Computed values

compound	system	theory	bond distance of the new B-Ge bond in the product state [Å]
Si(110) with H termination away from the reaction site	reaction B2H6(g) → BH3* + BH3(g) (dissociative adsorption) at two bonded surface atoms (bare Ge and bare Ge), slab model with a 1.25 nm² lateral cell	r²SCAN+rVV10	2.11